Calculated properties

| Formula | System | Method | Remark | Initial-state In 1s binding-energy shift (relative to its element's mean in the defect-free film) [eV] | Initial-state In 1s binding-energy shift (relative to the same atom without the defect) [eV] |
|---|---|---|---|---|---|
| amorphous ternary oxide containing indium and gallium in a mole ratio of 1 to 2 | In atom (with a share of the trapped electrons; neighbours O at 2.12, 2.18, 2.20 and 2.26 Å; nearest metal In at 2.92 Å; 3.71 Å from the defect) at interstitial H (charge -1; as a hydroxyl; nearest metals In at 2.5 Å, In at 2.5 Å, In at 2.5 Å, Ga at 2.9 Å and Ga at 3.1 Å) | r²SCAN | not checked against measurements; a learned potential made the glass; metals trap two of the electrons, and in HSE06 such forms are almost never as stable as charge +1; includes a lasting rearrangement of the glass; without the cell's charged background, about 0.2 eV higher per unit of positive charge; with the core hole its sign may differ | 0.28 | 0.41 |
| amorphous ternary oxide containing indium and gallium in a mole ratio of 3 to 1 | In atom (bonded to 5 O; to 6 O without the defect; 2.59 Å from the defect) at an O vacancy (charge 0; the missing O was bonded to 4 In; nearest metals In at 1.7 Å, In at 2.3 Å, In at 2.6 Å, In at 2.7 Å and Ga at 2.9 Å) | r²SCAN | not checked against measurements; a learned potential made the glass; it may ionize in a larger cell; with the core hole its sign may differ | 0.09 | 0.43 |
| amorphous 1:1:2 indium-gallium-zinc oxide | In atom (bonded to 5 O; 3.20 Å from the defect) at an O vacancy holding two H (charge 0; as two H on metals; the missing O was bonded to 1 Ga and 2 Zn; nearest metals Ga at 1.9 Å, Zn at 1.9 Å, Zn at 2.1 Å, Zn at 3.1 Å and Ga at 3.3 Å) | r²SCAN | not checked against measurements; a learned potential made the glass; with the core hole its sign may differ | 0.10 | 0.00 |
| amorphous ternary oxide containing indium and zinc in a mole ratio of 2 to 1 | In atom (bonded to 6 O; 3.66 Å from the defect) at interstitial H (charge -1; as H on metal; nearest metals Zn at 1.9 Å, In at 2.0 Å, Zn at 2.1 Å, Zn at 2.8 Å and In at 3.3 Å) | r²SCAN | not checked against measurements; a learned potential made the glass; usually not the lowest form at this charge; without the cell's charged background, about 0.2 eV higher per unit of positive charge; with the core hole its sign may differ | 0.04 | -0.05 |
| amorphous ternary oxide containing indium and gallium in a mole ratio of 2 to 1 | In atom (bonded to 5 O; to 6 O without the defect; 2.77 Å from the defect) at interstitial H (charge +1; as a hydroxyl; nearest metals In at 2.3 Å, In at 2.5 Å, In at 2.8 Å, In at 2.8 Å and In at 2.8 Å) | r²SCAN | not checked against measurements; a learned potential made the glass; without the cell's charged background, about 0.2 eV higher per unit of positive charge; with the core hole its sign may differ | 0.49 | -0.13 |
| amorphous In-Ga-Zn oxide (In:Ga:Zn = 4:1:1) | In atom (bonded to 6 O; 3.79 Å from the defect) at interstitial H (charge -1; as H on metal; nearest metals Zn at 1.7 Å, In at 1.8 Å, Ga at 2.8 Å, In at 3.3 Å and In at 3.4 Å) | r²SCAN | not checked against measurements; a learned potential made the glass; usually not the lowest form at this charge; without the cell's charged background, about 0.2 eV higher per unit of positive charge; with the core hole its sign may differ | -0.05 | 0.00 |
| amorphous ternary oxide containing indium and zinc in a mole ratio of 1 to 3 | In atom (with a share of the trapped electrons; neighbours O at 2.09, 2.14, 2.15 and 2.23 Å; nearest metal Zn at 2.81 Å; 1.99 Å from the defect) at an O vacancy with one H 2.1 Å away (charge -1; as H on metal; the missing O was bonded to 2 In and 2 Zn; the metals nearest to the vacant site are Zn at 1.7 Å, In at 2.0 Å, Zn at 2.3 Å, In at 2.6 Å and Zn at 2.6 Å) | r²SCAN | not checked against measurements; a learned potential made the glass; it may ionize in a larger cell; metals trap two of the electrons, and in HSE06 such forms are almost never as stable as charge +1; without the cell's charged background, about 0.2 eV higher per unit of positive charge; with the core hole its sign may differ | 0.09 | 0.22 |
| amorphous In-Ga-Zn oxide (In:Ga:Zn = 10:1:1) | In atom (bonded to 5 O; 2.57 Å from the defect) at an O vacancy (charge +2; the missing O was bonded to 2 In and 1 Zn; nearest metals Zn at 1.7 Å, In at 2.5 Å, In at 2.6 Å, In at 3.4 Å and In at 3.5 Å) | r²SCAN | not checked against measurements; a learned potential made the glass; without the cell's charged background, about 0.2 eV higher per unit of positive charge; with the core hole its sign may differ | -0.03 | -0.11 |
| amorphous In-Ga-Zn oxide (In:Ga:Zn = 2:3:1) | In atom (bonded to 6 O; to 5 O without the defect; 3.56 Å from the defect) at an O vacancy with one H 2.5 Å away (charge -1; as H on metal; the missing O was bonded to 2 Ga and 1 Zn; the metals nearest to the vacant site are Ga at 1.4 Å, Zn at 1.6 Å, Ga at 2.9 Å, Ga at 3.4 Å and Zn at 3.4 Å) | r²SCAN | not checked against measurements; a learned potential made the glass; metals trap two of the electrons, and in HSE06 such forms are almost never as stable as charge +1; without the cell's charged background, about 0.2 eV higher per unit of positive charge; with the core hole its sign may differ | 0.02 | 0.03 |
| non-crystalline InGaZnO4 formed by cooling at 270 kelvin per picosecond | In atom (bonded to 7 O; 3.67 Å from the defect) at an O vacancy with one H 3.0 Å away (charge -1; as H on metal; the missing O was bonded to 1 In, 1 Ga and 1 Zn; the metals nearest to the vacant site are Zn at 1.6 Å, In at 2.0 Å, Ga at 2.5 Å, Zn at 3.1 Å and Zn at 3.5 Å) | r²SCAN | not checked against measurements; a learned potential made the glass; it may ionize in a larger cell; metals trap two of the electrons, and in HSE06 such forms are almost never as stable as charge +1; includes a lasting rearrangement of the glass; without the cell's charged background, about 0.2 eV higher per unit of positive charge; with the core hole its sign may differ | 0.02 | 0.17 |
| amorphous 3:1:1 indium-gallium-zinc oxide | In atom (bonded to 4 O; 3.36 Å from the defect) at an O vacancy holding one H (charge +1; as H on metal; the missing O was bonded to 2 In and 2 Zn; nearest metals Zn at 1.7 Å, Zn at 1.8 Å, In at 2.5 Å, In at 2.7 Å and Zn at 3.6 Å) | r²SCAN | not checked against measurements; a learned potential made the glass; without the cell's charged background, about 0.2 eV higher per unit of positive charge; with the core hole its sign may differ | 0.05 | 0.01 |
| amorphous In-Ga-Zn oxide (In:Ga:Zn = 2:1:1) | In atom (bonded to 6 O; 3.43 Å from the defect) at an O vacancy holding one H (charge +1; as H on metal; the missing O was bonded to 1 In and 2 Ga; nearest metals Ga at 1.7 Å, Ga at 2.2 Å, In at 2.3 Å, In at 3.0 Å and Zn at 3.4 Å) | r²SCAN | not checked against measurements; a learned potential made the glass; without the cell's charged background, about 0.2 eV higher per unit of positive charge; with the core hole its sign may differ | 0.11 | 0.10 |
| amorphous ternary oxide containing indium and zinc in a mole ratio of 5 to 1 | In atom (bonded to 4 O; 3.56 Å from the defect) at an O vacancy holding two H (charge +2; as one H on metal and a hydroxyl; the missing O was bonded to 2 In and 1 Zn; nearest metals Zn at 1.8 Å, In at 2.2 Å, In at 2.5 Å, In at 3.4 Å and In at 3.4 Å) | r²SCAN | not checked against measurements; a learned potential made the glass; without the cell's charged background, about 0.2 eV higher per unit of positive charge; with the core hole its sign may differ | 0.38 | 0.04 |
| amorphous 5:1:6 indium-gallium-zinc oxide | In atom (bonded to 6 O; 2.62 Å from the defect) at interstitial H (charge -1; as a hydroxyl; nearest metals Zn at 2.4 Å, Zn at 2.4 Å, In at 2.6 Å, In at 2.7 Å and Ga at 3.1 Å) | r²SCAN | not checked against measurements; a learned potential made the glass; it may ionize in a larger cell; metals trap two of the electrons, and in HSE06 such forms are almost never as stable as charge +1; without the cell's charged background, about 0.2 eV higher per unit of positive charge; with the core hole its sign may differ | 0.02 | -0.14 |
| non-crystalline In2O3 | In atom (bonded to 5 O; 3.28 Å from the defect) at interstitial H (charge -1; as H on metal; nearest metals In at 1.8 Å, In at 2.0 Å, In at 3.1 Å, In at 3.2 Å and In at 3.2 Å) | r²SCAN | not checked against measurements; a learned potential made the glass; usually not the lowest form at this charge; without the cell's charged background, about 0.2 eV higher per unit of positive charge; with the core hole its sign may differ | 0.31 | 0.05 |
| amorphous ternary oxide containing indium and zinc in a mole ratio of 1 to 2 | In atom (bonded to 5 O; 3.37 Å from the defect) at interstitial H (charge +1; as a hydroxyl; nearest metals Zn at 2.3 Å, Zn at 2.4 Å, Zn at 2.6 Å, Zn at 2.6 Å and Zn at 2.6 Å) | r²SCAN | not checked against measurements; a learned potential made the glass; without the cell's charged background, about 0.2 eV higher per unit of positive charge; with the core hole its sign may differ | -0.04 | 0.04 |
| amorphous 3:1:2 indium-gallium-zinc oxide | In atom (bonded to 6 O; 3.81 Å from the defect) at an O vacancy holding one H (charge -1; as H on metal; the missing O was bonded to 1 In and 2 Zn; nearest metals Zn at 1.8 Å, Zn at 2.0 Å, In at 2.1 Å, In at 3.3 Å and Ga at 3.4 Å) | r²SCAN | not checked against measurements; a learned potential made the glass; it may ionize in a larger cell; metals trap two of the electrons, and in HSE06 such forms are almost never as stable as charge +1; without the cell's charged background, about 0.2 eV higher per unit of positive charge; with the core hole its sign may differ | -0.28 | 0.01 |
| amorphous 5:1:3 indium-gallium-zinc oxide | In atom (bonded to 5 O; 3.89 Å from the defect) at an O vacancy with one H 3.8 Å away (charge -1; as H on metal; the missing O was bonded to 1 Ga and 2 Zn; the metals nearest to the vacant site are In at 1.6 Å, In at 1.8 Å, Zn at 1.9 Å, Zn at 3.5 Å and In at 3.6 Å) | r²SCAN | not checked against measurements; a learned potential made the glass; it may ionize in a larger cell; metals trap two of the electrons, and in HSE06 such forms are almost never as stable as charge +1; without the cell's charged background, about 0.2 eV higher per unit of positive charge; with the core hole its sign may differ | 0.14 | -0.08 |
| amorphous In-Zn oxide (In:Zn = 1:5) | In atom (bonded to 6 O; 2.63 Å from the defect) at interstitial H (charge -1; as a hydroxyl; nearest metals Zn at 2.4 Å, Zn at 2.4 Å, In at 2.6 Å, Zn at 2.7 Å and In at 2.9 Å) | r²SCAN | not checked against measurements; a learned potential made the glass; it may ionize in a larger cell; metals trap two of the electrons, and in HSE06 such forms are almost never as stable as charge +1; without the cell's charged background, about 0.2 eV higher per unit of positive charge; with the core hole its sign may differ | 0.33 | 0.32 |
| amorphous 3:2:1 indium-gallium-zinc oxide | In atom (bonded to 6 O; to 5 O without the defect; 2.52 Å from the defect) at interstitial H (charge +1; as a hydroxyl; nearest metals In at 2.5 Å, Zn at 2.5 Å, Zn at 2.8 Å, In at 2.9 Å and In at 3.0 Å) | r²SCAN | not checked against measurements; a learned potential made the glass; without the cell's charged background, about 0.2 eV higher per unit of positive charge; with the core hole its sign may differ | 0.58 | -0.01 |
| amorphous 2:1:2 indium-gallium-zinc oxide | In atom (bonded to 6 O; 2.65 Å from the defect) at interstitial H (charge +1; as a hydroxyl; nearest metals Zn at 2.5 Å, Zn at 2.5 Å, Ga at 2.5 Å, In at 2.7 Å and In at 3.2 Å) | r²SCAN | not checked against measurements; a learned potential made the glass; without the cell's charged background, about 0.2 eV higher per unit of positive charge; with the core hole its sign may differ | 0.15 | 0.35 |
| amorphous In-Zn oxide (In:Zn = 1:1) | In atom (bonded to 5 O; 3.60 Å from the defect) at interstitial H (charge -1; as H on metal; nearest metals Zn at 1.6 Å, In at 2.0 Å, In at 2.7 Å, Zn at 2.7 Å and Zn at 2.8 Å) | r²SCAN | not checked against measurements; a learned potential made the glass; usually not the lowest form at this charge; includes a lasting rearrangement of the glass; without the cell's charged background, about 0.2 eV higher per unit of positive charge; with the core hole its sign may differ | 0.01 | 0.01 |